formula, space group, method, result
FLuO2Pb, "Pnma, orthorhombic", r2SCAN+rVV10, ρ 8.92 g/cm3; E_coh per atom 5.76 eV atom⁻¹
Rb2LiGaF6, Fm-3m, PBEsol, ρ 4.43 g/cm3
intermetallic ScCoPb, "P63/mmc, hexagonal", r²SCAN, ρ 9.20 g/cm3; signed distance to the hull of all other phases (positive above) 166 meV/atom; E_coh per atom 4.04 eV atom⁻¹; electronic density of states at the Fermi level N(EF) 0.50 per eV per atom
V4Co2Ni3Si3, Amm2, r²SCAN, ρ 6.92 g/cm3; signed distance to the hull of all other phases (positive above) 30 meV/atom; E_coh per atom 5.15 eV atom⁻¹; electronic density of states at the Fermi level N(EF) 0.68 per eV per atom